Simulation summary

In7P5As2 [R3m], +1.5% biaxial strain in the (0001) plane; PBE+D3(BJ); strain-induced change in total energy: 4.601 meV atom⁻¹; average in-plane stress (tensile positive): 1.801 GPa
Ta5WN3 [No. 8], (100)-plane biaxial strain: -3%, cell clamped out of plane; PET-OMAD-S (machine-learned potential); strain-induced change in total energy: 50.71 meV atom⁻¹; average in-plane stress (tensile positive): -22.79 GPa
MnCo [No. 123], (110)-plane biaxial strain: -3%, cell clamped out of plane; WC (remark: doubtful: it includes the strain energy of another functional's geometry); strain-induced change in total energy: 48.30 meV atom⁻¹
CoNiCu [P3m1], -2.4% uniaxial strain along [11-20]; MACE-MPA-0 (machine-learned potential); strain-induced change in total energy: 4.917 meV atom⁻¹; uniaxial normal stress (compression negative): -6.104 GPa
CdHgSeTe [No. 156], (0001)-plane biaxial strain: -3%, cell clamped out of plane; Stillinger-Weber (force field); strain-induced change in total energy: 19.52 meV atom⁻¹; average in-plane stress (tensile positive): -3.492 GPa
PtCo3SnS2 [No. 166], uniaxially strained by -0.8% along [0001]; PET-OMat-S (machine-learned potential); strain-induced change in total energy: 0.478 meV atom⁻¹; uniaxial normal stress (compression negative): -1.261 GPa
WMoS2Se2, sheet, +2.25% biaxial strain in its plane; Stillinger-Weber (force field); strain-induced change in total energy: 12.86 meV atom⁻¹; mean in-plane 2D stress (positive = tensile): 2.917 N/m
ZnSnN2 (zinc tin nitride) [No. 160], -1% isotropic strain within the (0001) plane; PET-OMAD-S (machine-learned potential); strain-induced change in total energy: 2.665 meV atom⁻¹; average in-plane stress (tensile positive): -3.180 GPa
cubic perovskite cesium lead fluoride, -1% isotropic strain within the (001) plane; MACE-MPA-0 (machine-learned potential); strain-induced change in total energy: 1.355 meV atom⁻¹; average in-plane stress (tensile positive): -0.939 GPa
B20 RhSn, uniaxially strained by +1% along [110]; GGA-PBEsol; strain-induced change in total energy: 0.725 meV atom⁻¹; uniaxial normal stress (compression negative): 1.283 GPa
Ag3Cu3Sn2 [No. 6], uniaxially strained by +1% along [001]; PET-OMat-S (machine-learned potential); strain-induced change in total energy: 0.183 meV atom⁻¹; uniaxial normal stress (compression negative): 0.260 GPa
IrNi3Si8 [R-3m], -1.2% biaxial strain in the (0001) plane; GFN1-xTB (tight binding); strain-induced change in total energy: 1.734 meV atom⁻¹; average in-plane stress (tensile positive): -1.371 GPa